Compound  Space group  System  Theory  Enthalpy relative to the P42/mnm structure [meV/atom]
calcium hydride (CaH2)  P4/nmm  at 16 GPa  PET-MAD-S 1.6+D3(BJ) (machine-learned potential)  -357.3